Relaxed structures from a DFT study of a free-standing (101) film of 6 cation layers cut from rutile (P42/mnm) GeO2; 2×1 cell, with 1 × (O replaced by 2 Cl) on each face per 46 Å² cell

They can include metastable forms, forms that only their symmetry keeps from distorting, and reference structures, such as a clean host or a free molecule. Many lattices were held, and may come from another functional. Learned potentials proposed many of the starting structures, and made any amorphous part.

A film (4 Cl, 24 Ge and 46 O atoms), relaxed in r2SCAN+rVV10:
74
Lattice="8.8083 0 0 0 5.2593 0 0 0 30.2" pbc="T T F"
Cl 4.936 3.048 6.996
Cl 1.791 4.196 7.236
O 3.433 1.057 8.317
O 7.978 1.071 8.297
O 7.492 3.714 8.273
Ge 2.109 0.075 9.036
Ge 4.482 2.355 8.975
Ge 8.552 2.555 9.118
Ge 6.869 5.137 9.115
O 5.814 1.387 9.744
O 5.264 4.089 9.697
O 1.244 1.529 9.758
O 0.827 4.092 9.826
O 3.516 2.688 10.595
O 2.996 0.032 10.708
O 7.481 0.023 10.825
O 7.903 2.67 10.819
Ge 2.195 1.558 11.434
Ge 4.404 4.168 11.359
Ge 6.579 1.527 11.497
Ge 0.042 4.172 11.502
O 0.862 0.437 12.215
O 5.236 0.408 12.155
O 1.358 3.04 12.201
O 5.715 3.033 12.186
O 3.076 1.618 13.093
O 3.547 4.232 13.082
O 7.435 1.6 13.164
O 7.971 4.231 13.163
Ge 4.394 0.46 13.834
Ge 8.807 0.496 13.885
Ge 2.221 3.107 13.86
Ge 6.598 3.12 13.87
O 0.855 1.991 14.615
O 5.257 1.972 14.586
O 1.351 4.616 14.587
O 5.756 4.624 14.586
O 3.544 0.544 15.508
O 3.062 3.18 15.518
O 7.956 0.552 15.563
O 7.45 3.181 15.559
Ge 4.415 2.032 16.247
Ge 2.193 4.686 16.242
Ge 8.801 2.06 16.304
Ge 6.607 4.694 16.283
O 1.335 0.913 17.011
O 5.759 0.919 17.033
O 0.851 3.574 17.004
O 5.246 3.567 16.959
O 3.534 2.107 17.89
O 3.063 4.75 17.9
O 7.965 2.14 17.998
O 7.467 4.761 17.995
Ge 4.364 3.618 18.598
Ge 2.21 0.966 18.674
Ge 6.622 0.996 18.743
Ge 0.047 3.689 18.701
O 5.72 2.543 19.299
O 1.351 2.487 19.352
O 5.266 5.091 19.433
O 0.906 5.138 19.487
O 3.129 1.037 20.322
O 3.51 3.605 20.261
O 8.083 3.76 20.433
O 7.242 1.154 20.538
Ge 6.634 2.811 20.851
Ge 2.094 2.494 21.019
Ge 4.392 4.971 21.066
Ge 0.424 5.069 21.456
O 0.987 1.429 21.895
O 5.571 3.731 21.851
O 1.756 3.966 21.933
Cl 4.42 0.898 22.836
Cl 7.985 4.842 23.204

A film (4 Cl, 24 Ge and 46 O atoms), relaxed in r2SCAN+rVV10:
74
Lattice="8.8083 0 0 0 5.2593 0 0 0 30.1" pbc="T T F"
Cl 5.782 0.324 6.999
Cl 2.217 4.264 7.37
O 8.361 1.202 8.269
O 7.595 3.739 8.307
O 3.368 1.431 8.354
Ge 7.03 0.099 8.747
Ge 2.189 0.192 9.138
Ge 8.7 2.674 9.185
Ge 4.43 2.351 9.355
O 5.04 4.006 9.669
O 5.879 1.401 9.771
O 1.305 1.557 9.944
O 0.927 4.125 9.886
O 7.513 0.027 10.717
O 3.064 0.071 10.771
O 3.515 2.619 10.905
O 7.954 2.678 10.851
Ge 6.653 1.472 11.503
Ge 0.005 4.195 11.534
Ge 4.418 4.164 11.463
Ge 2.161 1.542 11.606
O 5.266 0.399 12.21
O 5.763 3.018 12.207
O 0.862 0.41 12.306
O 1.324 3.048 12.318
O 3.043 1.593 13.244
O 7.462 1.589 13.199
O 3.553 4.239 13.169
O 7.941 4.251 13.198
Ge 4.403 0.462 13.92
Ge 6.601 3.097 13.898
Ge 8.804 0.482 13.965
Ge 2.203 3.119 13.961
O 5.257 1.971 14.647
O 5.754 4.6 14.64
O 0.858 1.974 14.714
O 1.339 4.614 14.693
O 3.546 0.548 15.606
O 7.946 0.54 15.617
O 3.067 3.196 15.608
O 7.465 3.158 15.595
Ge 4.403 2.049 16.331
Ge 6.615 4.653 16.313
Ge 8.795 2.033 16.387
Ge 2.2 4.697 16.354
O 5.745 0.892 17.044
O 5.276 3.544 17.045
O 1.329 0.906 17.136
O 0.869 3.538 17.096
O 3.551 2.153 17.994
O 3.06 4.769 18.016
O 7.529 4.753 17.978
O 7.931 2.1 18.076
Ge 6.525 0.885 18.726
Ge 4.419 3.701 18.72
Ge 2.265 1.015 18.792
Ge 0.036 3.644 18.757
O 5.688 2.404 19.413
O 1.325 2.518 19.503
O 5.405 4.981 19.511
O 0.847 5.141 19.602
O 3.525 3.6 20.337
O 3.063 0.974 20.436
O 7.959 3.772 20.42
O 7.295 1.084 20.637
Ge 6.624 2.745 20.874
Ge 8.779 0.193 21.219
Ge 2.194 2.329 21.177
Ge 4.118 4.169 21.917
O 0.812 1.553 21.963
O 5.662 3.28 22.188
O 2.731 3.29 22.587
Cl 4.474 0.613 23.081
Cl 8.495 4.456 23.101

A film (4 Cl, 24 Ge and 46 O atoms), relaxed in r2SCAN+rVV10:
74
Lattice="8.8083 0 0 0 5.2593 0 0 0 30.1" pbc="T T F"
Cl 4.877 3.202 6.982
Cl 8.756 1.641 7.083
O 1.833 4.06 7.753
O 3.487 0.965 8.123
O 7.705 4.153 8.082
Ge 0.444 3.154 8.515
Ge 2.164 0.097 8.928
Ge 4.44 2.262 8.859
Ge 6.67 4.909 9.218
O 5.919 1.34 9.453
O 1.301 1.589 9.617
O 5.247 3.973 9.676
O 0.877 4.234 9.899
O 3.531 2.638 10.492
O 3.064 0.047 10.593
O 7.846 2.755 10.618
O 7.499 0.072 10.733
Ge 2.147 1.525 11.329
Ge 4.363 4.136 11.327
Ge 6.668 1.603 11.364
Ge 8.776 4.089 11.448
O 5.262 0.418 12.024
O 0.849 0.399 12.129
O 1.338 3.006 12.129
O 5.69 3.023 12.114
O 3.077 1.616 12.987
O 3.532 4.238 12.999
O 7.455 1.621 13.066
O 7.941 4.235 13.097
Ge 4.411 0.481 13.717
Ge 0.002 0.494 13.792
Ge 2.209 3.085 13.777
Ge 6.587 3.112 13.797
O 0.858 1.978 14.539
O 5.261 1.968 14.502
O 1.342 4.601 14.5
O 5.744 4.622 14.497
O 3.542 0.544 15.403
O 3.065 3.173 15.425
O 7.949 0.551 15.471
O 7.446 3.177 15.478
Ge 2.197 4.683 16.147
Ge 4.408 2.02 16.161
Ge 8.799 2.053 16.222
Ge 6.603 4.691 16.195
O 1.333 0.904 16.924
O 5.754 0.912 16.947
O 0.853 3.566 16.918
O 5.244 3.558 16.87
O 3.53 2.101 17.803
O 3.066 4.746 17.807
O 7.964 2.133 17.913
O 7.468 4.756 17.907
Ge 4.364 3.612 18.508
Ge 2.209 0.958 18.586
Ge 0.049 3.683 18.613
Ge 6.621 0.988 18.657
O 5.718 2.535 19.211
O 1.349 2.477 19.267
O 5.266 5.083 19.345
O 0.909 5.128 19.401
O 3.131 1.029 20.234
O 3.509 3.598 20.171
O 8.083 3.754 20.345
O 7.242 1.148 20.452
Ge 6.634 2.805 20.762
Ge 2.096 2.483 20.932
Ge 4.392 4.963 20.979
Ge 0.427 5.058 21.371
O 0.99 1.419 21.811
O 5.571 3.724 21.763
O 1.759 3.955 21.848
Cl 4.42 0.89 22.748
Cl 7.987 4.831 23.118
